Simulation summary

* MgCu2 [P63/mmc, #194]: r²SCAN density of states at the Fermi energy 0.34 per eV per atom
* BaMg2GaSi [I4mm, #107]: r²SCAN bare Drude plasma energy 3.66 eV, lowest bare plasma energy over all polarisations 2.84 eV, lowest plasmon excitation energy 11.67 eV, opaque-surface solar absorptance α_sol 50 %, visible light transmittance of a 10 nm film 30 %, hyperbolic window width 0.16 eV
* ZrAsSe [P4/nmm]: r²SCAN resistivity–mean free path product along the worst axis 117 ×10⁻¹⁶ Ω m²
* NiAu2GaO4 [P-3m1, #164]: r2SCAN+U total DOS at the Fermi energy calculated with SOC 0.36 per eV per atom
* BiMn2SnO6 [P1, #1]: r2SCAN+U ratio of bulk modulus to shear modulus 2.55, longitudinal sound velocity 5.37 km/s, transverse elastic wave velocity vt 2.72 km/s, average sound speed v_avg 3.05 km/s, Debye temperature θD 390 K, minimum lattice thermal conductivity κ_min 1.1 W m-1 K-1
* L10 CoNi: r²SCAN resistivity–mean free path product along the worst axis 7.36 ×10⁻¹⁶ Ω m², degree of spin polarization of the current 44 %
* Zr8Co2C [C2/m, #12]: r²SCAN magnetization M 0.0 μ_B/atom
* TaNb10 [C2/m, #12]: r²SCAN shear modulus μ 27.7 GPa, modulus of elasticity 79.1 GPa, negative ratio of transverse to axial strain 0.43, volumetric mass density 9.30 g/cm^3, bulk modulus B 177 GPa, universal anisotropy 2.4
* Hf2Cr4Ge5 [Ibam, #72]: r²SCAN formation enthalpy -0.3 eV/atom
* RhAs2O6 [C2/m, #12]: r²SCAN stiffness coefficient c11 355 GPa, stiffness coefficient c12 164 GPa, stiffness coefficient c13 85.2 GPa, stiffness coefficient c22 437 GPa, stiffness coefficient c23 114 GPa, stiffness coefficient c33 226 GPa
* Fr3Ca2H7 [I4/mmm, #139]: r²SCAN H 1s electron count per atom (filled states) 1.6, centroid of the occupied H 1s PDOS (E_VBM = 0) -0.88 eV
* NaYbNiWO6 [P21, #4]: r2SCAN+U energy separation to the next valence band of the same spin 0.00 eV
* AcSbOSe2 [P4/nmm, #129]: r2SCAN+rVV10 average Bader volume of Ac 22.5 Å3, average Bader volume of Sb 24.2 Å3, average Bader volume of O 13.7 Å3, average Bader volume of Se 32.5 Å3
* Y3Au4Si4 [Immm, #71]: r²SCAN average Bader volume of Y 15.2 Å3, average Bader volume of Au 22.6 Å3, average Bader volume of Si 18.3 Å3
* AcZnPuO6 [P312, #149]: r²SCAN electron effective mass 7.20 m0
* Sc2N [P63mc, #186]: r²SCAN average interband dielectric loss factor ε″ over the 800–2500 nm band 25